First-principles data

PBE run on rhombohedral Al4C2Si in #160 finished: N(E) within ~0.2 eV of E_F = 0.342 states/eV per atom
PBEsol run on Ge2SnTiO6 in P4mm finished: harmonic mean of the directional hole effective masses = 0.735 mₑ
r2SCAN run on rhombohedral Cd2O6SnTi in #146, +0.8% (0001) biaxial strain finished: strain component in the direction normal to (0001) = -0.845 %
LDA run on hexagonal NbSbTe4 in #187, uniaxial strain ε = -1.2% along [1-100] finished: cell volume per atom = 27.0 Å3/atom
LDA run on rhombohedral GaO6Sc3 in #146 finished: cell volume per atom = 10.8 Å3/atom
PBE run on Mg2TiGeS6 in R3 (remark: doubtful: the gap is so narrow that the bands may be inverted) finished: m_e* = 0.31 mₑ
HSE06@PBE run on HfSSe, sheet finished: CBM depth below vacuum = 4.63 eV
PBEsol run on rhombohedral HfO10Zr4 in #166, at 8 GPa finished: calculated lowest direct band-gap energy E_dir = 3.809 eV
PBEsol run on rhombohedral In2N5Sc3 in #166, -1.5% (0001) biaxial strain finished: m_e* = 0.57 mₑ
LDA run on monoclinic GeN8PbSi4 in #6 finished: calculated bandgap energy = 1.49 eV
PBEsol run on monoclinic AgBiO2 in #12, uniaxial strain ε = -1.2% along [001] finished: lattice parameter along the a axis = 12.43 Å, unit-cell parameter b = 3.555 Å, lattice parameter c = 6.533 Å, theoretical density = 8.108 g/cm^3, mean nearest-neighbour (NN) spacing = 2.067 Å, shortest center-to-vertex distance in the Ag coordination polyhedron = 2.021 Å
r2SCAN run on tetragonal C2TaV in #123 finished: N(E) within ~0.2 eV of E_F = 0.490 states/eV per atom, mean Fermi velocity ⟨v_F⟩ = 5.357 10⁵ m/s, Voigt–Reuss–Hill shear modulus = 222.2 GPa, isotropic Young's modulus in the Voigt–Reuss–Hill (VRH) scheme = 542.2 GPa, single-crystal elastic constant C11 = 612.5 GPa, single-crystal elastic constant C12 = 211.6 GPa